crystal  space group  system  method  remark  highest spin moment of any atom [μB]
rhombohedral Cr3NiO6  R3, #146  -  PBE  not the ground state  2.689
tetragonal LaCr2Cu4  I4/mcm, #140  -  PBE  -  3.370
VS2  -  2D sheet, lattice parameters set to NbS2 values  LDA  -  0.796
rhombohedral Co3AuSi6  R-3m, #166  -  PBE  -  0.000